Compound, System, Method, Remark, Result
hydrolytic Si–O bond scission of Si(OH)3-OH by H3O⁺ in aqueous acid, "plus 3 explicit H2O, etchant conc. 1 M, proceeding associatively", ωB97M-V/SMD//B3LYP-D4, "this method missed its lab check; probably too high, as the hydronium must stay beside the bond", "G_rel of the reactant complex (RC) at 25 °C, with the infinitely separated reactants set to zero 31.2 kJ/mol; G_rel of the Si–O bond-forming, H-transfer transition state TS1 (25 °C, zero at separated reactants) 67.1 kJ/mol; ΔG(INT) vs. separated reactants (adduct, 25 °C) 63.7 kJ/mol; relative Gibbs energy of TS2 (Si-O cleavage and H transfer, 25 °C, separated reactants = 0) 66.4 kJ/mol; Gibbs energy ΔG of the post-reactive complex relative to the reactants at infinite separation (25 °C) 29.5 kJ/mol"
aqueous cleavage of the Si-O bond of Si(OH)-O at a bridgehead of the cage Si(OSiH2O)3SiH (a cluster model of SiO2) by OH⁻, "plus 3 explicit H2O, etchant conc. 1 M, proceeding associatively", ωB97M-V/SMD//B3LYP-D4, this method missed its lab check, "G_rel of the reactant complex (RC) at 25 °C, with the infinitely separated reactants set to zero -17.7 kJ/mol; G(TS1) − ΣG(isolated reactants) at 25 °C (Si–O bond formation and 2 H transfers) 45.6 kJ/mol; ΔG(INT) vs. separated reactants (adduct, 25 °C) 0.6 kJ/mol; ΔG(isolated reactants → transition state 2) for cleavage of the Si–O bond at 25 °C 16.8 kJ/mol; Gibbs energy ΔG of the post-reactive complex relative to the reactants at infinite separation (25 °C) -23.5 kJ/mol"
HF-promoted Si–N hydrolysis of the silicon nitride model cluster Si(OH)3-N(SiH3)2 in water, "plus 3 explicit H2O, etchant conc. 1 M, proceeding associatively", ωB97M-V/SMD//B3LYP-D4, this method missed its lab check, "G_rel of the reactant complex (RC) at 25 °C, with the infinitely separated reactants set to zero 22.4 kJ/mol; Gibbs free energy of the first transition state (Si-O bond formation) relative to the separated reactants at 25 °C 80.5 kJ/mol; ΔG(INT) vs. separated reactants (adduct, 25 °C) 58.0 kJ/mol; Gibbs energy ΔG of the post-reactive complex relative to the reactants at infinite separation (25 °C) 0.9 kJ/mol"
wet-chemical scission of the organosilicate low-k model compound Si(OSiH3)2(CH3)–OSiH3 at its Si–O bond by HF2⁻ plus NH4⁺ in aqueous medium, "microsolvated by 3 additional H2O, c(preassociated etchant) = 1 mol/L, associative path", ωB97M-V/SMD//B3LYP-D4, this method missed its lab check, "G_rel of the reactant complex (RC) at 25 °C, with the infinitely separated reactants set to zero 34.6 kJ/mol; ΔG(INT) vs. separated reactants (adduct, 25 °C) 64.2 kJ/mol; Gibbs energy ΔG of the post-reactive complex relative to the reactants at infinite separation (25 °C) 36.6 kJ/mol"
the aqueous cleavage of the Sc-O bond of Sc(OH)F(H2O)-OSc(OH)2(H2O) (a cluster model of Sc2O3) by F⁻, "3 further explicit waters, etchant at 1 mol/L, a path on which the metal first binds the new group", ωB97M-V/C-PCM//B3LYP-D4, "this method missed its lab check; includes the metal's uptake of water; the metal may hold too few waters; forms with a further bridge, which can be much lower, were left out", "G_rel of the reactant complex (RC) at 25 °C, with the infinitely separated reactants set to zero -95.2 kJ/mol; Gibbs free energy of the first transition state (Sc-F bond formation) relative to the separated reactants at 25 °C -59.4 kJ/mol; relative free energy of the pre-cleavage intermediate carrying a new non-aqua ligand on the metal (25 °C, sum of isolated reactants set to zero) -131.1 kJ/mol; ΔG(isolated reactants → transition state 2) for cleavage of the Sc–O bond at 25 °C -67.0 kJ/mol; Gibbs energy ΔG of the post-reactive complex relative to the reactants at infinite separation (25 °C) -101.7 kJ/mol"
aqueous reaction of the OH⁻ ion with B(OH)2-OSi(OH)3 (a model cluster for borosilicate glass) that breaks the B–O bond, "plus 3 explicit H2O, etchant conc. 1 M, proceeding associatively", ωB97M-V/SMD//B3LYP-D4, this method missed its lab check, "G_rel of the reactant complex (RC) at 25 °C, with the infinitely separated reactants set to zero -24.1 kJ/mol; G_rel of the B–O bond-forming, H-transfer transition state TS1 (25 °C, zero at separated reactants) 16.7 kJ/mol; ΔG(INT) vs. separated reactants (adduct, 25 °C) -32.2 kJ/mol; ΔG(isolated reactants → transition state 2) for cleavage of the B–O bond at 25 °C 12.2 kJ/mol; Gibbs energy ΔG of the post-reactive complex relative to the reactants at infinite separation (25 °C) -28.5 kJ/mol"
aqueous oxidation of the Si-Si bond of Si(SiH3)(CH3)(OH)-SiH3 (a cluster model of silicon with carbon) by HO2⁻, "reactants plus 3 explicit H2O, etchant conc. 1 M, multistep oxidative route", DLPNO-CCSD(T)/CBS//B3LYP-D4 plus ωB97M-V/SMD solvation, this method missed its lab check, "G_rel of the reactant complex (RC) at 25 °C, with the infinitely separated reactants set to zero -10.1 kJ/mol; Gibbs free energy of the first transition state (Si-O bond formation) relative to the separated reactants at 25 °C 32.9 kJ/mol; ΔG(INT) vs. separated reactants (adduct, 25 °C) 21.3 kJ/mol; Gibbs free energy change from the separate reactants to transition state 2 (Si–O bond formation, Si–Si and O–O bond rupture, H transfer) at 25 °C 23.1 kJ/mol; Gibbs energy ΔG of the post-reactive complex relative to the reactants at infinite separation (25 °C) -550.7 kJ/mol"
aqueous cleavage of the Ti-N bond of Ti(NH2)3-NHTi(NH2)3 (a cluster model of a nitrogen-rich nitride of Ti) by HO2⁻ (keeping its O-O bond), "reactants plus 3 explicit H2O, etchant conc. 1 M, direct non-adduct route", ωB97M-V/SMD//B3LYP-D4, "this method missed its lab check; includes the metal's uptake of water; the metal may hold too few waters; forms with a further bridge, which can be much lower, were left out", "G_rel of the reactant complex (RC) at 25 °C, with the infinitely separated reactants set to zero -278.5 kJ/mol; ΔG‡ relative to separated reactants (Ti-O forming, Ti-N breaking, 25 °C) -249.9 kJ/mol; Gibbs energy ΔG of the post-reactive complex relative to the reactants at infinite separation (25 °C) -317.9 kJ/mol"
In–As oxidation by H2O2(aq) in InAs modeled as the In(OH)2(H2O)-AsH2 cluster, "reactants plus 3 explicit H2O, etchant conc. 1 M, multistep oxidative route", LC-ωPBE-D3(BJ)/SMD//B3LYP-D4, this method missed its lab check; includes the metal's uptake of water; the metal may hold too few waters, "G_rel of the reactant complex (RC) at 25 °C, with the infinitely separated reactants set to zero -10.7 kJ/mol; Gibbs energy of the first transition state relative to the separated reactants (As-O forms, O-O breaks and 2 H transfers, 25 °C) 132.9 kJ/mol; Gibbs energy of the first intermediate relative to the separated reactants (with the bond whole and no new group other than water on the metal after the oxidant has split, 25 °C) -261.1 kJ/mol; Gibbs free energy of TS2 (2 H transfers) relative to the separated reactants at 25 °C -258.2 kJ/mol; Gibbs energy of the second intermediate relative to the separated reactants (with the bond whole and no new group other than water on the metal after the oxidant has split, 25 °C) -277.0 kJ/mol; free energy of the third transition state (In-As bond breaking) with respect to the isolated reactants at 25 °C -247.9 kJ/mol"
H3PO4-induced splitting of the Si–N bond in a water-solvated silicon nitride cluster (Si(OH)3-NHSiF3), "plus 3 explicit H2O, etchant conc. 1 M, proceeding associatively", ωB97M-V/C-PCM//B3LYP-D4, this method missed its lab check, "G_rel of the reactant complex (RC) at 25 °C, with the infinitely separated reactants set to zero 12.4 kJ/mol; Gibbs free energy of the first transition state (Si-O bond formation) relative to the separated reactants at 25 °C 39.7 kJ/mol; free energy of intermediate 1 (adduct) at 25 °C with respect to the separated reactants 29.3 kJ/mol; ΔG of TS2 vs. separated reactants (H transfer, 25 °C) 55.0 kJ/mol; Gibbs free energy of the second intermediate (adduct) relative to the separated reactants at 25 °C 34.9 kJ/mol; relative Gibbs energy of the third transition state (hydrogen transfer, 25 °C, separated reactants = 0) 74.2 kJ/mol"
water-induced Si–Ge bond scission in aqueous SiH(GeH3)(SiH3)-GeH3 (a molecular model of SiGe), "pure water, 3 explicit water molecules added, via the associative pathway", r²SCAN-D4/SMD//B3LYP-D4, this method missed its lab check, "G_rel of the reactant complex (RC) at 25 °C, with the infinitely separated reactants set to zero 20.8 kJ/mol; free energy of intermediate 1 (adduct) at 25 °C with respect to the separated reactants 108.5 kJ/mol; G_rel of intermediate 2 after bond scission and attachment of a new group to the center (25 °C, reference: separated reactants) 103.4 kJ/mol; ΔG(TS3, 2 H transfers) vs. separated reactants at 25 °C 94.7 kJ/mol; Gibbs energy ΔG of the post-reactive complex relative to the reactants at infinite separation (25 °C) -13.5 kJ/mol"
combined attack of HF and H3O⁺ on a Si(OSiH3)3-OH cluster representing SiO2 with Si–O bond rupture in aqueous medium, "microsolvated by 3 additional H2O, c(preassociated etchant) = 1 mol/L, associative path", r²SCAN-D4/SMD//B3LYP-D4, this method missed its lab check, "G_rel of the reactant complex (RC) at 25 °C, with the infinitely separated reactants set to zero 23.8 kJ/mol; G(TS1) − ΣG(isolated reactants) at 25 °C (Si–F bond formation and 2 H transfers) 67.5 kJ/mol; free energy of intermediate 1 (adduct) at 25 °C with respect to the separated reactants 48.3 kJ/mol; Gibbs free energy of the second intermediate (adduct) relative to the separated reactants at 25 °C 37.0 kJ/mol; free energy of the third transition state (Si-O bond breaking) with respect to the isolated reactants at 25 °C 46.7 kJ/mol; Gibbs energy ΔG of the post-reactive complex relative to the reactants at infinite separation (25 °C) 9.4 kJ/mol"
aqueous oxidation of the Si-Si bond of SiH3-SiH3 (a cluster model of silicon) by peracetic acid, "extra explicit H2O: 3, etchant: 1 mol/L, mechanism: one-step oxidation", ωB97M-V/SMD//B3LYP-D4, this method missed its lab check, "G_rel of the reactant complex (RC) at 25 °C, with the infinitely separated reactants set to zero 23.6 kJ/mol; Gibbs energy of the transition state relative to the separated reactants (2 Si-O bonds form, Si-Si breaks, O-O breaks and H transfer, 25 °C) 117.0 kJ/mol; Gibbs energy ΔG of the post-reactive complex relative to the reactants at infinite separation (25 °C) -482.7 kJ/mol"
aqueous cleavage of the Si-O bond of SiF3-OSO2OH (a cluster model of SiO2 in sulfuric acid) by acid hydrolysis with H3O⁺, "plus 3 explicit H2O, etchant conc. 1 M, proceeding associatively", ωB97M-V/C-PCM//B3LYP-D4, "this method missed its lab check; probably too high, as the hydronium must stay beside the bond", "G_rel of the reactant complex (RC) at 25 °C, with the infinitely separated reactants set to zero 17.2 kJ/mol; Gibbs free energy of the first transition state (Si-O bond formation) relative to the separated reactants at 25 °C 46.4 kJ/mol; free energy of intermediate 1 (adduct) at 25 °C with respect to the separated reactants 48.4 kJ/mol; Gibbs free energy of the second intermediate (adduct) relative to the separated reactants at 25 °C 15.3 kJ/mol; ΔG of TS3 vs. separated reactants (Si-O bond breaking, 2 H transfers, 25 °C) 37.4 kJ/mol; Gibbs free energy of the third intermediate (adduct) relative to the separated reactants at 25 °C 44.1 kJ/mol"
HF2⁻-induced Si–Si cleavage of Si(OH)3-SiH3 in water (cluster model for Si), "1 further explicit water, etchant at 1 mol/L, associative path", LC-ωPBE-D3(BJ)/SMD//B3LYP-D4, "this method missed its lab check; with so few waters the separated reactants lie too high, so the etchant seems too reactive", "G_rel of the reactant complex (RC) at 25 °C, with the infinitely separated reactants set to zero 10.1 kJ/mol; Gibbs free energy of the first transition state (Si-F bond formation) relative to the separated reactants at 25 °C 50.2 kJ/mol; ΔG(INT) vs. separated reactants (adduct, 25 °C) 30.1 kJ/mol; second transition-state free energy at 25 °C for silicon–silicon bond cleavage with 3 hydrogen transfers, referenced to infinitely separated reactants 74.0 kJ/mol; Gibbs energy ΔG of the post-reactive complex relative to the reactants at infinite separation (25 °C) -90.5 kJ/mol"
the aqueous cleavage of the Si-H bond of Si(GeH3)(SiH3)2-H (a cluster model of SiGe) by HF, "3 further explicit waters, etchant at 1 mol/L, associative path", PBE0-D3(BJ)/SMD//B3LYP-D4, this method missed its lab check, "G_rel of the reactant complex (RC) at 25 °C, with the infinitely separated reactants set to zero 29.8 kJ/mol; ΔG(INT) vs. separated reactants (adduct, 25 °C) 82.3 kJ/mol; ΔG‡ of TS2 (Si–H scission with H transfer, 25 °C) measured from the separated reactants 84.1 kJ/mol; Gibbs energy ΔG of the post-reactive complex relative to the reactants at infinite separation (25 °C) -3.3 kJ/mol"
the aqueous cleavage of the Si-Cl bond of SiCl2(OH)-Cl by HF, "3 further explicit waters, etchant at 1 mol/L, associative path", r²SCAN-D4/SMD//B3LYP-D4, this method missed its lab check, "G_rel of the reactant complex (RC) at 25 °C, with the infinitely separated reactants set to zero 10.3 kJ/mol; G(TS1) − ΣG(isolated reactants) at 25 °C (Si–F bond formation and 2 H transfers) 41.7 kJ/mol; ΔG(INT) vs. separated reactants (adduct, 25 °C) -3.3 kJ/mol; ΔG(isolated reactants → transition state 2) for cleavage of the Si–Cl bond at 25 °C -0.3 kJ/mol; Gibbs energy ΔG of the post-reactive complex relative to the reactants at infinite separation (25 °C) -37.8 kJ/mol"
the aqueous oxidation of the Si-C bond of Si(OSiH3)3-CH3 (a cluster model of a low-k organosilicate) by H2O2, "3 further explicit waters, etchant at 1 mol/L, multistep oxidation", LC-ωPBE-D3(BJ)/SMD//B3LYP-D4, this method missed its lab check, "G_rel of the reactant complex (RC) at 25 °C, with the infinitely separated reactants set to zero 34.9 kJ/mol; ΔG(INT) vs. separated reactants (adduct, 25 °C) 112.3 kJ/mol; Gibbs energy of the second transition state relative to the separated reactants (C-O forms, Si-C breaks and O-O breaks, 25 °C) 203.4 kJ/mol; Gibbs energy ΔG of the post-reactive complex relative to the reactants at infinite separation (25 °C) -306.1 kJ/mol"
the aqueous cleavage of the Si-O bond of Si(CH3)3-OSi(OH)3 (a cluster model of a silylated oxide or low-k film) by HF with H3O⁺, "3 further explicit waters, etchant at 1 mol/L, its parts already together, direct path with no adduct", ωB97M-V/C-PCM//B3LYP-D4, this method missed its lab check, "G_rel of the reactant complex (RC) at 25 °C, with the infinitely separated reactants set to zero 27.0 kJ/mol; ΔG(TS) vs. isolated reactants at 25 °C (Si–F formation, Si–O scission, 3 H transfers) 96.1 kJ/mol; Gibbs energy ΔG of the post-reactive complex relative to the reactants at infinite separation (25 °C) 15.0 kJ/mol"
the aqueous cleavage of the Ge-O bond of GeH3-OH by H2O2 (keeping its O-O bond), "3 further explicit waters, etchant at 1 mol/L, associative path", r²SCAN-D4/SMD//B3LYP-D4, this method missed its lab check, "G_rel of the reactant complex (RC) at 25 °C, with the infinitely separated reactants set to zero 15.1 kJ/mol; G(TS1) − ΣG(isolated reactants) at 25 °C (Ge–O bond formation and 4 H transfers) 68.2 kJ/mol; ΔG(INT) vs. separated reactants (adduct, 25 °C) 25.4 kJ/mol; Gibbs energy ΔG of the post-reactive complex relative to the reactants at infinite separation (25 °C) 17.0 kJ/mol"
aqueous cleavage of the Si-F bond of Si(OSiH3)3-F (a cluster model of fluorinated SiO2) by HO2⁻ (keeping its O-O bond), "plus 3 explicit H2O, etchant conc. 1 M, proceeding associatively", PBE0-D3(BJ)/SMD//B3LYP-D4, this method missed its lab check, "G_rel of the reactant complex (RC) at 25 °C, with the infinitely separated reactants set to zero 28.3 kJ/mol; ΔG(INT) vs. separated reactants (adduct, 25 °C) -7.9 kJ/mol; ΔG(isolated reactants → transition state 2) for cleavage of the Si–F bond at 25 °C 23.4 kJ/mol; Gibbs energy ΔG of the post-reactive complex relative to the reactants at infinite separation (25 °C) -0.1 kJ/mol"
the aqueous cleavage of the In-N bond of InCl2(H2O)-NH2 (a cluster model of InN) by HBr, "3 further explicit waters, etchant at 1 mol/L, its parts already together, a path on which the metal first binds the new group", r²SCAN-D4/SMD//B3LYP-D4, this method missed its lab check; includes the metal's uptake of water; the metal may hold too few waters, "G_rel of the reactant complex (RC) at 25 °C, with the infinitely separated reactants set to zero -54.3 kJ/mol; relative free energy of the pre-cleavage intermediate carrying a new non-aqua ligand on the metal (25 °C, sum of isolated reactants set to zero) -60.7 kJ/mol; ΔG(isolated reactants → transition state 2) for cleavage of the In–N bond at 25 °C -9.8 kJ/mol; Gibbs energy ΔG of the post-reactive complex relative to the reactants at infinite separation (25 °C) -46.3 kJ/mol"
"aqueous Si(OSiH3)2Cl-OSiH3 + H3PO4 reaction (Si–O cleavage, SiO2 cluster model)", "plus 3 explicit H2O, etchant conc. 1 M, proceeding associatively", PBE0-D3(BJ)/SMD//B3LYP-D4, this method missed its lab check, "G_rel of the reactant complex (RC) at 25 °C, with the infinitely separated reactants set to zero 33.1 kJ/mol; Gibbs free energy of the first transition state (Si-O bond formation) relative to the separated reactants at 25 °C 56.2 kJ/mol; ΔG(INT) vs. separated reactants (adduct, 25 °C) 44.5 kJ/mol; relative Gibbs energy of TS2 (Si-O cleavage and H transfer, 25 °C, separated reactants = 0) 71.5 kJ/mol; Gibbs energy ΔG of the post-reactive complex relative to the reactants at infinite separation (25 °C) 40.5 kJ/mol"
aqueous cleavage of the Si-C bond of Si(OH)3-CH2SiH3 (a cluster model of SiC or SiCO) by water (helped by ethylenediamine), "plus 3 explicit H2O, etchant conc. 1 M, proceeding associatively", r²SCAN-D4/SMD//B3LYP-D4, this method missed its lab check, "G_rel of the reactant complex (RC) at 25 °C, with the infinitely separated reactants set to zero -3.4 kJ/mol; G_rel of the Si–O bond-forming, H-transfer transition state TS1 (25 °C, zero at separated reactants) 52.8 kJ/mol; ΔG(INT) vs. separated reactants (adduct, 25 °C) 44.6 kJ/mol; G_rel(TS2) at 25 °C (Si–C bond rupture and H transfer, separated reactants = 0) 107.3 kJ/mol; Gibbs energy ΔG of the post-reactive complex relative to the reactants at infinite separation (25 °C) -86.0 kJ/mol"